DFT results

Br<sub>2</sub>Fr<sub>5</sub>I<sub>3</sub> (C2/m, No. 12), (110) face, film 10.1 angstroms in thickness | r2SCAN meta-GGA | ionization potential: 5.29 eV
Hf<sub>3</sub>S<sub>4</sub>Se<sub>2</sub> (P31m, No. 157), two-dimensional (2D) nanosheet, 4 monolayers | rev-vdW-DF2 (remark: doubtful) | ionization potential: 6.33 eV
BaAgSF (P4/nmm), (100) surface, 4.2 Å film | HSE06 hybrid DFT | ionization potential: 4.85 eV
MgCuP (P4/nmm), (001) surface, 6.1 Å film | r2SCAN meta-GGA | ionization potential: 3.07 eV
calcium bismuth oxide (CaBi<sub>2</sub>O<sub>4</sub>) (C2/m, No. 12), (001) face, film 12.2 angstroms in thickness | SOGGA | ionization potential: 5.50 eV
Al<sub>2</sub>BP<sub>3</sub> (Imm2, No. 44), (100) face, film 7.2 angstroms in thickness | HSE12s | ionization potential: 6.09 eV
Al<sub>2</sub>PSb (I-42d, No. 122), (110) face, film 10.3 angstroms in thickness | r²SCAN+D3(BJ) | ionization potential: 5.47 eV
barium yttrium oxide (Ba<sub>3</sub>Y<sub>2</sub>O<sub>6</sub>) (I4/mmm, No. 139), (101) face, film 8.5 angstroms in thickness | vdW-DF3-opt1 | ionization potential: 4.33 eV
Sc2AlNbO7 (Cm), (010) surface, 8.9 Å film | DFT (PBEsol) | ionization potential: 6.47 eV
As<sub>2</sub>Ga<sub>5</sub>P<sub>3</sub> (Imm2, No. 44), (100) face, film 7.8 angstroms in thickness | DFT-LDA | ionization potential: 5.34 eV
tantalum(III) nitride (I4<sub>1</sub>md, No. 109), (110) face, film 9.2 angstroms in thickness | DFT (PBEsol) | ionization potential: 3.19 eV
scandium bismuth oxide (ScBiO<sub>3</sub>) (P2<sub>1</sub>/c, No. 14), (100) face, film 13.0 angstroms in thickness | HSE06 hybrid DFT | ionization potential: 6.46 eV
Cd<sub>3</sub>Hg<sub>2</sub>STe<sub>4</sub> (R3m, No. 160), (11-20) face, film 9.0 angstroms in thickness | DFT (PBEsol) | ionization potential: 5.22 eV
zirconium tin oxide (ZrSnO<sub>4</sub>) (C2/c, No. 15), (001) face, film 7.6 angstroms in thickness | HSE06 hybrid DFT | ionization potential: 7.42 eV
Cu2GeS2Se (Imm2), (010) surface, 5.6 Å film | GAM | ionization potential: 4.91 eV
Al<sub>5</sub>PSb<sub>4</sub> (R3m, No. 160), (11-20) face, film 8.5 angstroms in thickness | DFT (PBEsol) | ionization potential: 5.01 eV
MgZn2O3 (P-3m1), (11-20) surface, 7.5 Å film | OFR2 | ionization potential: 4.75 eV
HfPt<sub>2</sub>S<sub>3</sub>Se<sub>3</sub>, N substituting for S (site 2 of 3) in a sheet, 1 in every 9 substituted | TM (remark: doubtful) | ionization potential: 5.58 eV
CuHgO2 (C2/m), (010) surface, 7.5 Å film | HSE06 hybrid DFT | ionization potential: 5.52 eV
indium aluminum phosphide (In<sub>2</sub>Al<sub>3</sub>P<sub>5</sub>) (R3m, No. 160), (11-20) face, film 4.0 angstroms in thickness | HSEsol | ionization potential: 6.29 eV
RbSrCl3 (Pnma), (001) surface, 15.2 Å film | HISS | ionization potential: 8.22 eV
AsHg<sub>2</sub>K<sub>2</sub>Sb (P3m1, No. 156), (11-20) face, film 4.7 angstroms in thickness | r2SCAN meta-GGA | ionization potential: 3.43 eV
calcium beryllium nitride (CaBe<sub>2</sub>N<sub>2</sub>) (I4/mcm, No. 140), (100) face, film 8.3 angstroms in thickness | DFT (PBEsol) | ionization potential: 5.08 eV
gadolinium orthovanadate, (100) slab, ~7 Å thick, outermost O replaced by S | HSE06 hybrid DFT | ionization potential: 6.91 eV
HLaO (F-43m, No. 216), (110) face, film 9.9 angstroms in thickness | r2SCAN meta-GGA | ionization potential: 4.48 eV
rubidium silver gold hydride (Rb<sub>2</sub>AgAuH<sub>6</sub>) (I4/mmm, No. 139), (100) face, film 8.7 angstroms in thickness | MS-PBEl | ionization potential: 4.75 eV
Ca<sub>2</sub>O<sub>6</sub>SbSc (P2<sub>1</sub>/c, No. 14), (010) face, film 8.5 angstroms in thickness | HSE06 hybrid DFT | ionization potential: 7.11 eV
RbCl2F (P4/mmm), (110) surface, 11.2 Å film | EV93 | ionization potential: 5.92 eV
GaGeSbSe (P3m1, No. 156), two-dimensional (2D) nanosheet, 2 monolayers | MS1 (remark: doubtful) | ionization potential: 4.99 eV
strontium magnesium antimonide (Sr<sub>2</sub>MgSb<sub>2</sub>) (Cmc2<sub>1</sub>, No. 36), (110) face, film 9.2 angstroms in thickness | r2SCAN meta-GGA | ionization potential: 3.16 eV
CaBi2O6 (P-31m), (11-20) surface, 11.1 Å film | r2SCAN meta-GGA | ionization potential: 7.46 eV
LiCaBi intermetallic (Pnma, No. 62), (001) face, film 12.6 angstroms in thickness | r2SCAN meta-GGA | ionization potential: 2.91 eV